Calculations on an O atom (bonded to 3 In and 1 Ga; 3.97 Å from the defect) at interstitial H (charge -1; as a hydroxyl; nearest metals In at 2.4 Å, In at 2.5 Å, In at 2.6 Å, Ga at 2.8 Å and In at 3.1 Å) in amorphous indium-gallium oxide (2:1 In:Ga) with DFT-r2SCAN (remark: such values missed their lab check; a learned potential made the glass; the structure isn't a minimum in HSE06; it may ionize in a larger cell; metals trap two of the electrons, and in HSE06 such forms are almost never as stable as charge +1) yield a quadrupole coupling C_Q of ¹⁷O of -2.03 MHz and a field-gradient asymmetry η of 0.68.
Calculations on an O atom (bonded to 2 In and 1 Ga at 1.80 to 2.09 Å) in amorphous indium-gallium oxide (1:2 In:Ga) (quenched, defect-free, sample ID 2) with DFT-r2SCAN (remark: such values missed their lab check; a learned potential made the glass; the sign means little, as η is near 1) yield a quadrupole coupling C_Q of ¹⁷O of -4.53 MHz and a field-gradient asymmetry η of 0.93.
With HSE06 on r²SCAN geometries, we obtain for an O atom (bonded to 1 In, 1 Ga and 1 Zn at 1.81 to 2.09 Å) in amorphous InGaZnO4 (cooled at 3 K/ps) (defect-free, quenched sample 1) (remark: such values missed their lab check; a learned potential made the glass) a quadrupole coupling C_Q of ¹⁷O of 5.25 MHz.
With HSE06 on r²SCAN geometries, we obtain for an O atom (bonded to 3 In; 3.41 Å from the defect) at interstitial H (charge -1; as a hydroxyl; nearest metals In at 2.5 Å, In at 2.7 Å, In at 2.7 Å, In at 2.7 Å and In at 2.8 Å) in amorphous indium-gallium oxide (3:1 In:Ga) (remark: such values missed their lab check; a learned potential made the glass; it may ionize in a larger cell; metals trap two of the electrons, and in HSE06 such forms are almost never as stable as charge +1) a quadrupole coupling C_Q of ¹⁷O of 6.88 MHz.
Calculations on an O atom (bonded to 2 Ga and 1 Zn at 1.83 to 1.90 Å) in amorphous In-Ga-Zn oxide (In:Ga:Zn = 1:2:1) (defect-free, quenched sample 4) with HSE06 on r²SCAN geometries (remark: such values missed their lab check; a learned potential made the glass) yield a quadrupole coupling C_Q of ¹⁷O of 5.77 MHz.
With DFT-r2SCAN, we obtain for an O atom (bonded to 1 In and 3 Zn at 1.93 to 2.22 Å) in amorphous indium-zinc oxide (1:1 In:Zn) (quenched, defect-free, sample ID 3) (remark: such values missed their lab check; a learned potential made the glass) a quadrupole coupling C_Q of ¹⁷O of -1.49 MHz and a field-gradient asymmetry η of 0.29.
With DFT-r2SCAN, we obtain for an O atom (bonded to 2 In, 1 Ga and 1 Zn; 2.70 Å from the defect) at an O vacancy (charge +2; the missing O was bonded to 3 In and 1 Ga; nearest metals In at 2.2 Å, In at 2.3 Å, In at 2.4 Å, Ga at 2.4 Å and In at 3.1 Å) in a-In–Ga–Zn–O with cation ratio In:Ga:Zn = 4:1:1 (remark: such values missed their lab check; a learned potential made the glass) a quadrupole coupling C_Q of ¹⁷O of -2.43 MHz and a field-gradient asymmetry η of 0.10.
Calculations on an O atom (bonded to 3 In and 1 Zn; 2.66 Å from the defect) at an O vacancy holding two H (charge +2; as one H on metal and a hydroxyl; the missing O was bonded to 3 In; nearest metals In at 2.1 Å, In at 2.1 Å, In at 2.3 Å, In at 3.4 Å and In at 3.6 Å) in amorphous In-Zn oxide (In:Zn = 5:1) with LAK on r²SCAN geometries (remark: such values missed their lab check; a learned potential made the glass; includes a lasting rearrangement of the glass) yield a quadrupole coupling C_Q of ¹⁷O of 1.58 MHz.
With DFT-r2SCAN, we obtain for an O atom (neighbours Zn at 1.90 Å (which has 4 O), Zn at 1.91 Å (4 O), Zn at 1.97 Å (4 O); 3.0 Å from the defect) at an O vacancy holding one H (charge -1; as H on metal; the missing O was bonded to 2 Ga and 1 Zn; nearest metals Ga at 1.6 Å, Zn at 2.0 Å, In at 3.0 Å, Zn at 3.2 Å and Zn at 3.4 Å) in a-In–Ga–Zn–O with cation ratio In:Ga:Zn = 1:1:2 (remark: such values missed their lab check; a learned potential made the glass; it may ionize in a larger cell; metals trap two of the electrons, and in HSE06 such forms are almost never as stable as charge +1; includes a lasting rearrangement of the glass) a quadrupole coupling C_Q of ¹⁷O of 4.67 MHz and a field-gradient asymmetry η of 0.37.
Calculations on an O atom (bonded to 3 Ga at 1.83 to 1.89 Å) in amorphous gallium-zinc oxide (2:1 Ga:Zn) (quenched, defect-free, sample ID 2) with LAK on r²SCAN geometries (remark: such values missed their lab check; a learned potential made the glass) yield a quadrupole coupling C_Q of ¹⁷O of 4.80 MHz.
With DFT-r2SCAN, we obtain for an O atom (bonded to 2 In and 2 Zn; 3.08 Å from the defect) at interstitial H (charge +1; as a hydroxyl; nearest metals Zn at 2.4 Å, Zn at 2.5 Å, Zn at 2.6 Å, In at 2.7 Å and Zn at 2.8 Å) in amorphous In-Zn oxide (In:Zn = 1:3) (remark: such values missed their lab check; a learned potential made the glass; includes a lasting rearrangement of the glass) a quadrupole coupling C_Q of ¹⁷O of 2.12 MHz and a field-gradient asymmetry η of 0.25.
With HSE06 on r²SCAN geometries, we obtain for an O atom (bonded to 2 Ga and 1 Zn; to 1 In, 1 Ga and 2 Zn without the defect; 3.51 Å from the defect) at an O vacancy holding one H (charge +1; as H on metal; the missing O was bonded to 1 In and 2 Ga; nearest metals Zn at 2.0 Å, In at 2.3 Å, Ga at 2.7 Å, Ga at 3.1 Å and Ga at 3.4 Å) in a-In–Ga–Zn–O with cation ratio In:Ga:Zn = 1:4:1 (remark: such values missed their lab check; a learned potential made the glass; includes a lasting rearrangement of the glass) a quadrupole coupling C_Q of ¹⁷O of -6.00 MHz.
With LAK on r²SCAN geometries, we obtain for an O atom (bonded to 3 In and 1 Zn at 1.93 to 2.27 Å) in a-In–Ga–Zn–O with cation ratio In:Ga:Zn = 3:2:1 (quenched, defect-free, sample ID 1) (remark: such values missed their lab check; a learned potential made the glass) a quadrupole coupling C_Q of ¹⁷O of 1.74 MHz.
With DFT-r2SCAN, we obtain for an O atom (bonded to 3 In and 1 Zn; 2.68 Å from the defect) at an O vacancy holding one H (charge -1; as H on metal; the missing O was bonded to 2 In and 1 Zn; nearest metals Zn at 1.8 Å, In at 2.1 Å, In at 2.3 Å, In at 3.3 Å and In at 3.4 Å) in amorphous In-Ga-Zn oxide (In:Ga:Zn = 2:1:3) (remark: such values missed their lab check; a learned potential made the glass; metals trap two of the electrons, and in HSE06 such forms are almost never as stable as charge +1; includes a lasting rearrangement of the glass) a quadrupole coupling C_Q of ¹⁷O of 1.40 MHz and a field-gradient asymmetry η of 0.35.
With r²SCAN with semicore states, we obtain for an O atom (bonded to 1 In, 2 Ga and 1 Zn at 1.87 to 2.63 Å) in a-In–Ga–Zn–O with cation ratio In:Ga:Zn = 3:1:2 (quenched, defect-free, sample ID 4) (remark: such values missed their lab check; a learned potential made the glass) a quadrupole coupling C_Q of ¹⁷O of 4.28 MHz.
Calculations on an O atom (bonded to 3 In; 2.62 Å from the defect) at interstitial H (charge -1; as H on metal; nearest metals In at 1.8 Å, In at 1.9 Å, Ga at 2.7 Å, Ga at 3.2 Å and In at 3.4 Å) in amorphous In-Ga-Zn oxide (In:Ga:Zn = 2:2:1) with HSE06 on r²SCAN geometries (remark: such values missed their lab check; a learned potential made the glass; usually not the lowest form at this charge) yield a quadrupole coupling C_Q of ¹⁷O of 5.54 MHz.
Calculations on an O atom (bonded to 3 Ga; 3.80 Å from the defect) at interstitial H (charge -1; as a hydroxyl; nearest metals Ga at 2.4 Å, Ga at 2.4 Å, Ga at 2.5 Å, Ga at 2.8 Å and Ga at 3.2 Å) in am-Ga2O3 with DFT-r2SCAN (remark: such values missed their lab check; a learned potential made the glass; metals trap two of the electrons, and in HSE06 such forms are almost never as stable as charge +1; includes a lasting rearrangement of the glass) yield a quadrupole coupling C_Q of ¹⁷O of 5.33 MHz and a field-gradient asymmetry η of 0.02.
Calculations on an O atom (bonded to 3 In and 1 Zn at 2.01 to 2.21 Å) in a-In–Ga–Zn–O with cation ratio In:Ga:Zn = 1:1:4 (quenched, defect-free, sample ID 4) with DFT-r2SCAN (remark: such values missed their lab check; a learned potential made the glass) yield a quadrupole coupling C_Q of ¹⁷O of 1.66 MHz and a field-gradient asymmetry η of 0.60.
Calculations on an O atom (bonded to 1 In, 1 Ga and 1 Zn at 1.89 to 2.10 Å) in a-In–Ga–Zn–O with cation ratio In:Ga:Zn = 2:1:2 (quenched, defect-free, sample ID 2) with HSE06 on r²SCAN geometries (remark: such values missed their lab check; a learned potential made the glass) yield a quadrupole coupling C_Q of ¹⁷O of 5.81 MHz.
With HSE06 on r²SCAN geometries, we obtain for an O atom (bonded to 2 In and 1 Ga; 2.43 Å from the defect) at an O vacancy holding two H (charge 0; as two H on metals; the missing O was bonded to 3 In and 1 Ga; nearest metals Ga at 1.9 Å, In at 2.3 Å, In at 2.3 Å, In at 2.4 Å and In at 3.5 Å) in amorphous In-Ga-Zn oxide (In:Ga:Zn = 5:1:3) (remark: such values missed their lab check; a learned potential made the glass) a quadrupole coupling C_Q of ¹⁷O of 5.40 MHz.
With LAK on r²SCAN geometries, we obtain for an O atom (bonded to 1 In and 2 Ga; 3.10 Å from the defect) at an O vacancy holding one H (charge -1; as H on metal; the missing O was bonded to 3 In and 1 Ga; nearest metals In at 2.0 Å, Ga at 2.1 Å, In at 2.2 Å, In at 2.4 Å and Ga at 3.2 Å) in amorphous indium-gallium oxide (1:1 In:Ga) (remark: such values missed their lab check; a learned potential made the glass; it may ionize in a larger cell; metals trap two of the electrons, and in HSE06 such forms are almost never as stable as charge +1) a quadrupole coupling C_Q of ¹⁷O of 5.36 MHz.
With LAK on r²SCAN geometries, we obtain for an O atom (bonded to 4 In; to 3 In without the defect; 2.96 Å from the defect) at an O vacancy (charge +2; the missing O was bonded to 4 In; nearest metals In at 2.1 Å, In at 2.2 Å, In at 2.3 Å, In at 2.7 Å and In at 3.5 Å) in am-In2O3 (remark: such values missed their lab check; a learned potential made the glass; the structure isn't a minimum in HSE06; includes a lasting rearrangement of the glass) a quadrupole coupling C_Q of ¹⁷O of 3.02 MHz.
Calculations on an O atom (bonded to 1 In and 2 Ga; 3.15 Å from the defect) at interstitial H (charge +1; as a hydroxyl; nearest metals In at 2.4 Å, Ga at 2.5 Å, In at 2.6 Å, Ga at 3.0 Å and Ga at 3.4 Å) in amorphous indium-gallium oxide (1:5 In:Ga) with HSE06 on r²SCAN geometries (remark: such values missed their lab check; a learned potential made the glass) yield a quadrupole coupling C_Q of ¹⁷O of -4.08 MHz.
With r²SCAN with semicore states, we obtain for an O atom (bonded to 4 In at 2.07 to 2.31 Å) in a-In–Ga–Zn–O with cation ratio In:Ga:Zn = 10:1:1 (quenched, defect-free, sample ID 1) (remark: such values missed their lab check; a learned potential made the glass) a quadrupole coupling C_Q of ¹⁷O of 2.35 MHz.